{"formula": "SnGe2SeTe2", "sg": "P3m1", "case": "Sb substitutional on Te (3-fold site), 1 in 8", "xc": "revTPSS", "remark": "doubtful: it includes the strain energy of another functional's geometry", "substitution energy [eV]": 0.6}